Simulation summary

r2SCAN meta-GGA gives PbVO$_3$ (P4/nmm, No. 129) a density of 6.67 g/cm³ and a cohesive energy of 5.14 eV/atom.
r2SCAN+U predicts that MnFeO$_4$ (Imma, No. 74) has a density of 4.49 g/cm³.
r2SCAN meta-GGA predicts that CaLaFe$_2$O$_6$ (Pmn2$_1$, No. 31) has a density of 5.66 g/cm³, an energy above competing phases of 5 meV/atom, a cohesive energy of 5.77 eV/atom and a states at Fermi level of 0.08 per eV per atom.
r2SCAN meta-GGA gives Li$_2$GeO$_3$ (C2, No. 5) a density of 3.57 g/cm³ and a cohesive energy of 4.61 eV/atom. Experiment gives Li2GeO3 (Cmc21) a density of 3.49 g/cm³ (single crystal).
DFT (PBE) predicts that Cs$_5$HoTe$_4$ (I4$_1$/amd, No. 141) has a density of 3.63 g/cm³ and an energy above competing phases of 184 meV/atom.
r2SCAN meta-GGA predicts that Gd$_2$PtAl$_6$Si$_4$ (R$\bar{3}$m, No. 166) has a density of 5.10 g/cm³, an energy above competing phases of -18 meV/atom, a cohesive energy of 4.72 eV/atom and a states at Fermi level of 0.23 per eV per atom.
r2SCAN meta-GGA gives Ba(BF4)2 (C2/m) a density of 3.72 g/cm³, an energy above competing phases of -87 meV/atom and a cohesive energy of 5.45 eV/atom.
DFT (PBE) gives VFeRu2 (Fm-3m) a density of 9.57 g/cm³, a cohesive energy of 6.05 eV/atom and a states at Fermi level of 0.79 per eV per atom.
r2SCAN meta-GGA predicts that Ti$_2$B$_2$C (R$\bar{3}$m, No. 166) has a density of 4.68 g/cm³, an energy above competing phases of 11 meV/atom, a cohesive energy of 6.92 eV/atom and a states at Fermi level of 0.13 per eV per atom.
r2SCAN+U+rVV10 gives MnAsO4 (C2/c) a density of 4.63 g/cm³ and an energy above competing phases of 22 meV/atom.
r2SCAN+U gives CeScO3 (Pnma) a density of 5.89 g/cm³ and an energy above competing phases of -34 meV/atom.
r2SCAN+U gives beta-Co$_2$As$_2$O$_7$ a density of 4.80 g/cm³.
r2SCAN+rVV10 predicts that K2Ag2HfTe4 (C222) has a density of 5.50 g/cm³ and a cohesive energy of 3.60 eV/atom.
r2SCAN+rVV10 predicts that MgScTa$_2$N$_5$ (Cm, No. 8) has a density of 7.90 g/cm³, an energy above competing phases of 45 meV/atom and a cohesive energy of 6.67 eV/atom.
r2SCAN meta-GGA gives YbHfO3 (R3c) a density of 10.15 g/cm³, an energy above competing phases of 22 meV/atom and a cohesive energy of 6.97 eV/atom.
r2SCAN meta-GGA gives LiCaF$_3$ (Pnma, No. 62) a density of 3.20 g/cm³, an energy above competing phases of 31 meV/atom and a cohesive energy of 5.04 eV/atom.
DFT (PBE) predicts that Nd$_4$Ni$_5$Ga$_3$ (Pm, No. 6) has a density of 7.84 g/cm³, an energy above competing phases of 33 meV/atom and a states at Fermi level of 0.69 per eV per atom.
DFT (PBE) gives NaBa2CuO3 (P4/mmm) a density of 4.94 g/cm³, an energy above competing phases of 9 meV/atom and a cohesive energy of 4.39 eV/atom.
r2SCAN+rVV10 predicts that Cs$_4$AsI (P4/mmm, No. 123) has a density of 3.65 g/cm³, a cohesive energy of 2.15 eV/atom and a states at Fermi level of 0.048 per eV per atom.
r2SCAN+rVV10 predicts that Cd(OH)2·3H2O (C2) has a density of 2.91 g/cm³, an energy above competing phases of 36 meV/atom and a cohesive energy of 3.52 eV/atom.
r2SCAN+rVV10 predicts that AgIn2AsSe2 (I-4m2) has a density of 5.68 g/cm³, an energy above competing phases of 11 meV/atom and a cohesive energy of 3.26 eV/atom.
r2SCAN meta-GGA gives Ti$_5$Al$_2$ (Cmmm, No. 65) a density of 4.13 g/cm³, an energy above competing phases of 101 meV/atom, a cohesive energy of 4.59 eV/atom and a states at Fermi level of 0.79 per eV per atom.
r2SCAN meta-GGA predicts that GdAuGe (P$\bar{6}$m2, No. 187) has a density of 11.06 g/cm³, an energy above competing phases of 31 meV/atom, a cohesive energy of 4.63 eV/atom and a states at Fermi level of 0.21 per eV per atom.
r2SCAN+rVV10 predicts that NaCrN2 (I-42d) has a density of 3.30 g/cm³, an energy above competing phases of 78 meV/atom, a cohesive energy of 4.14 eV/atom and a states at Fermi level of 0.28 per eV per atom.